DFT results

In-Ga-Zn oxide (amorphous, 2:1:2 metal atomic ratio), H atom (of a hydroxyl; nearest O at 0.987 and 1.78 Å; its O has Zn at 1.94 Å (which has 4 O), In at 2.06 Å (5 O)) at interstitial H (charge +1; as a hydroxyl; nearest metals Zn at 2.5 Å, In at 2.7 Å, Zn at 2.7 Å, In at 2.8 Å and In at 3.5 Å) by HSE06 on r2SCAN geometries (remark: such values missed their lab check, which had only other elements; a learned potential made the glass; includes a lasting rearrangement of the glass) -> ²H NMR quadrupolar coupling parameter C_Q 0.225 MHz, quadrupolar asymmetry 0.09